Task: estimate the one-shot HSE06 on r2SCAN+rVV10 orbitals and geometries result for an m-ZrO₂ (111) slab in vacuum (P21/c, 3 cation layers) (2 F in place of one O, substitution density 4 per 49 Å² on each surface) (remark: this method missed its lab check; the k-mesh can miss a band edge).
Answer: mean bulk-based ionization potential (IP) of the top and bottom surfaces 10.32 eV

Q: What does r2SCAN+rVV10 give for a free-standing (111) film of 5 cation layers cut from polar orthorhombic (Pca21) Hf0.5Zr0.5O2 (polar axis c, Hf and Zr in alternate planes, at +1.5% biaxial strain, with 1 × (OH⁻ added on the positive face and H⁺ added on the negative face) per 47 Å² cell) (remark: the same calculation in HSE06 missed its lab check; sensitive to the arrangement of H; the k-mesh can miss a band edge)?
A: The IP (bulk VBM, P⁺ surface) is 6.99 eV and the E_vac − E_VBM(bulk) at the negative polar surface is 6.30 eV.

Q: What does r2SCAN+rVV10 give for a polar o-phase (Pca21) HfO₂ (011) film with 8 layers of metal ions and vacuum on both sides (polar c axis, 1×2 supercell, 1 F⁻ adsorbed on the positive surface and as many O replaced by F on the negative surface per 74 Å² cell) (remark: not checked against measurements; the k-mesh can miss a band edge)?
A: The ionisation energy of the positively polarised face is 6.82 eV, the E_vac − E_VBM at the negative polar surface is 7.21 eV, the electron affinity E_vac − EC on the side with positive bound polarization charge is 2.86 eV, the electron affinity of the negative polar surface is 3.25 eV and the calculated energy band gap (counting any surface states) is 4.0 eV.

Q: What does one-shot HSE06 on r2SCAN+rVV10 orbitals and geometries give for an unsupported 8-cation-layer slab model of the (0001) surface of α-Ga₂O₃ (corundum, R3̄c) (indexing cell: 5.0 × 5.0 × 13.4 Å, adsorbates: none) (remark: not checked against measurements; the k-mesh can miss a band edge)?
A: The ionisation potential averaged over the two faces is 7.94 eV, the mean of the top- and bottom-surface EAs is 3.31 eV and the calculated energy band gap (counting any surface states) is 4.6 eV.

Q: What does one-shot HSE06 on r2SCAN+rVV10 orbitals and geometries give for a freestanding anatase-phase (I41/amd) TiO₂ nanosheet with (001) faces and 8 cation layers (without adsorbed species) (remark: not checked against measurements; the k-mesh can miss a band edge)?
A: The ionisation potential averaged over the two faces is 7.51 eV.